Simulation summary

According to RPBE, Ru at the coincidence interface of Rh(111) with N-terminated WC-type TaN(0001) (one solute atom per 1.00 nm², matched at 16:13 surface cells, rotated by 13.9°, TaN strained by 1.5% and 1.5%) (remark: not checked against measurements; an idealized interface, with no sites tried inside the TaN) has a segregation energy at the preferred site with respect to the substitutional position in bulk Rh (negative = exothermic) of -0.09 eV.

According to r2SCAN, Rh Σ5 (001) twist GB (fcc) with Pd (substituting on the most open Rh site, one solute atom per 0.72 nm²) (remark: this method missed its lab check) has a segregation energy relative to a substitutional site in bulk Rh (negative = favorable segregation) of -0.38 eV.